Calculated properties

Calculations on AgMg2GaSe4 [Pmn21] with DFT (r2SCAN) yield a formation enthalpy of -1.00 eV atom⁻¹.
Calculations on Cs6KCaV2SbO8 [P6_3/mmc] with DFT (r2SCAN) yield a formation enthalpy of -2.17 eV atom⁻¹.
With DFT (r2SCAN), we obtain for Ti2Si2PSe [P2_1/m] a formation enthalpy of -0.81 eV atom⁻¹.
With DFT (r2SCAN), we obtain for Mn2FeGaAl2 [Amm2] a formation enthalpy of -0.27 eV atom⁻¹.
With r2SCAN+U+rVV10, we obtain for cobalt sesquioxide [C2/c] a formation enthalpy of -0.90 eV atom⁻¹.
Calculations on CdZnSeS [Pca21] with r2SCAN+rVV10 yield a formation enthalpy of -0.81 eV atom⁻¹.
Calculations on Ta6NbPdSe [P4/nmm] with rev-vdW-DF2 yield a formation enthalpy of -0.27 eV atom⁻¹.
With hybrid DFT (HSE06), we obtain for ordered Mg0.2Cd0.2Zn0.6O [Pna2_1] a formation enthalpy of -1.66 eV atom⁻¹.
Calculations on CsNb4O10 [C2/m] with DFT (r2SCAN) yield a formation enthalpy of -2.80 eV atom⁻¹.
Calculations on Li2(NH3)Te [P21/c] with vdW-DF3-opt2 yield a formation enthalpy of -0.64 eV atom⁻¹.
With r2SCAN+rVV10, we obtain for Bi2SF4 [Cmcm] a formation enthalpy of -2.08 eV atom⁻¹.
With DFT (r2SCAN), we obtain for CoCu2Be8Al [R3m] a formation enthalpy of -0.20 eV atom⁻¹.
Calculations on BiAsO3 [P21/c] with hybrid DFT (HSE06) yield a formation enthalpy of -1.22 eV atom⁻¹.
With hybrid DFT (HSE06), we obtain for SmWN3 [Pna2_1] a formation enthalpy of -0.99 eV atom⁻¹.
With DFT (r2SCAN), we obtain for AlCr3O6 [R3] a formation enthalpy of -2.64 eV atom⁻¹.
With DFT (r2SCAN), we obtain for CuAl5O9 [P321] a formation enthalpy of -2.83 eV atom⁻¹.